Q: What does HSE06+D3(BJ) give for neutral antisite Te on the Se sublattice (TeSe) (site 6 of 7) in Pt$_3$ZrTeSe$_7$ [P3m1, No. 156] (36-atom simulation cell)?
A: The density of states within about 0.4 eV of the Fermi level is 0.131 states/eV per atom.

Task: estimate the r2SCAN-L result for NiAs-type ScTe [P6$_3$/mmc, No. 194].
Answer: density of states within about 0.4 eV of the Fermi level 0.850 states/eV per atom

Task: estimate the DFT (LDA) result for a Sb atom occupying a Bi lattice site (SbBi) (site 1 of 2) in La$_8$SnBi$_4$Te$_3$ [R-3m, No. 166] (substitution level 1/8).
Answer: density of states within about 0.4 eV of the Fermi level 0.327 states/eV per atom

Task: estimate the MN15-L result for BaCuO$_2$ [P4/mmm, No. 123].
Answer: density of states within about 0.4 eV of the Fermi level 0.180 states/eV per atom

Task: estimate the r2SCAN+SOC result for an Al atom occupying a Si lattice site (AlSi) in Mn5Si3-type Y$_5$Si$_3$ (substitution level 1/12).
Answer: density of states within about 0.4 eV of the Fermi level 0.579 states/eV per atom

Task: estimate the DFT (r2SCAN) result for a Ge atom occupying a Si lattice site (GeSi) in L21 MnCo$_2$Si (substitution level 1/8).
Answer: density of states within about 0.4 eV of the Fermi level 0.314 states/eV per atom, spin polarisation near the Fermi level 81.64 %, net spin moment of the cell 40 μB and largest spin moment on one atom 3.199 μB

Q: What does hybrid DFT (HSE06) give for a Ga atom occupying a Si lattice site (GaSi) in GeSiC [I-4m2, No. 119] (substitution level 1/10)?
A: The density of states within about 0.4 eV of the Fermi level is 0.080 states/eV per atom.

Task: estimate the r2SCAN+SOC result for HfV$_6$P$_4$ [P-6m2, No. 187].
Answer: density of states within about 0.4 eV of the Fermi level 0.786 states/eV per atom

Q: What does HISS give for BaCaLa$_2$Rh [P2/m, No. 10]?
A: The density of states within about 0.4 eV of the Fermi level is 0.750 states/eV per atom.

Q: What does DFT-PBEsol give for a S atom occupying a Se lattice site (SSe) (site 1 of 3) in La$_6$BiSe$_5$ [C2/m, No. 12] (substitution level 1/15)?
A: The density of states within about 0.4 eV of the Fermi level is 0.570 states/eV per atom.

Q: What does MS1 give for a neutral missing Ge atom (VGe) in ZrWGe [Pnma, No. 62] (24-atom simulation cell)?
A: The density of states within about 0.4 eV of the Fermi level is 0.462 states/eV per atom.

Task: estimate the rev-vdW-DF2 result for neutral Cu in an interstitial position (Cu$_\text{i}$) in RuBr$_3$ [P6$_3$/mcm, No. 193] (24-atom simulation cell).
Answer: density of states within about 0.4 eV of the Fermi level 0.653 states/eV per atom

Task: estimate the DFT-PBEsol result for substitutional Ni (NiMn) (site 1 of 2) in Mn [P6$_3$/mmc, No. 194] (4.17% Ni-doped) (remark: doubtful: the average over energy may be far from the value at the Fermi level itself, and can even change the other way).
Answer: density of states within about 0.4 eV of the Fermi level 1.351 states/eV per atom

Task: estimate the DFT (LDA) result for RuBiO4 [P21/c].
Answer: density of states within about 0.4 eV of the Fermi level 0.590 states/eV per atom

Task: estimate the DFT (LDA) result for Mg$_4$Au$_2$In [R-3m, No. 166].
Answer: density of states within about 0.4 eV of the Fermi level 0.328 states/eV per atom

Q: What does optB88-vdW give for Ta$_5$Nb$_3$C$_2$N$_2$ [P3m1, No. 156]?
A: The density of states within about 0.4 eV of the Fermi level is 0.386 states/eV per atom.